Simulation summary

[r2SCAN] cubic ruthenium aluminide (space group Pm-3m), copper diffusion by exchange with a vacancy, on Ru's site, paired with a vacancy of Ru, rich limits set by the pure elements or spontaneous vacancies, ignoring other compounds (remark: this method missed its lab check; an upper bound; diffusion in real samples may be far faster): activation energy for diffusion including vacancy formation in the ruthenium-rich limit = 3.92 eV, activation energy for diffusion including vacancy formation in the aluminum-rich limit = 2.50 eV